alpha-quartz SiO2 (P3221), pair made of a C-for-Si substitution and an Al-for-Si substitution (C_Si–Al_Si), charge 0, spin 1/2, about C1 symmetry, nucleus: C with 3 O at 1.24 to 1.30 Å, part of the defect, 2.52 Å from the atom with the most spin
functional: HSE
¹³C Fermi contact term a: -0.08 MHz
b(¹³C) (where A∥ = a + 2b): 0.97 MHz
spin density integrated over the atom's Voronoi cell: -0.002 electrons

freestanding (01-12)-oriented α-Al2O3 (corundum structure, R-3c) film 8 cation layers thick, indexed on a 4.8 × 4.8 × 13.0 Å cell, at +2% biaxial strain, bare
functional: one-shot HSE06 on r²SCAN+rVV10 orbitals and geometries
remark: not checked against measurements; the k-mesh can miss a band edge
ionization energy averaged over both surfaces: 7.51 eV
EA (average of both surfaces): 1.75 eV
theoretical band gap (counting any surface states): 5.76 eV

amorphous mixed oxide of indium, gallium and zinc in the atomic proportions 2:1:1, In atom (neighbours O at 2.08, 2.09, 2.12, 2.17 and 2.22 Å; nearest metal Zn at 3.02 Å; 2.47 Å from the defect) at an O vacancy (charge +2; the missing O was bonded to 2 In and 2 Ga; nearest metals In at 2.2 Å, In at 2.5 Å, Ga at 2.5 Å, Ga at 2.6 Å and In at 3.0 Å)
functional: LAK on r²SCAN geometries
remark: such values missed their lab check, which had only other elements; a learned potential made the glass; includes a lasting rearrangement of the glass
quadrupole coupling constant C_Q of ¹¹⁵In: -163 MHz
quadrupolar asymmetry parameter η_Q: 0.15

missing Mo atom next to an adsorbed H atom in unsupported monolayer 2H-MoTe2
functional: r²SCAN+rVV10
remark: the same atoms are lower as another defect; not checked against measurements
formation energy when neutral (from H2 gas and bcc Mo): 3.93 eV

the aqueous equilibrium [Fe(H2O)6]²⁺ + C3H3N2⁻ ⇌ [Fe(C3H4N2)(OH)(H2O)4]⁺ + H2O, ligand, in any protonation state: pyrazole
functional: ωB97M-V/C-PCM//B3LYP-D4 with no outer waters
remark: the same calculation in ωB97M-V/SMD missed its lab check
log stability constant (log₁₀ K) at 25 °C: 16.7

V_O+NH near the interface of amorphous Al2O3 on amorphous InGaZnO4, 0.4 Å into the amorphous Al2O3 from interface 2
functional: HSE
remark: one site in one model
net spin magnetic moment in charge state 0: 0.00 μB

gaseous FeCl(CO)4, name: tetracarbonylchloroiron
functional: r²SCAN-D4//ωB97X-D3(BJ)
remark: not checked against measurements; the double hybrid and the other functionals disagree
vertical electron affinity (VEA): 1.98 eV
electron affinity E(optimized neutral) − E(optimized anion): 2.85 eV
negative-ion vertical detachment energy: 3.54 eV

slab model of the orthorhombic Pca21 HfO2 (111) surface (free-standing, 5 cation layers), polar axis c, with 1 HCl taken up on each face per 45 Å² cell
functional: r²SCAN on r²SCAN+rVV10 geometries
remark: not checked against measurements
energy of the parent bulk crystal relative to the bulk monoclinic (P21/c) phase: 61.7 meV per cation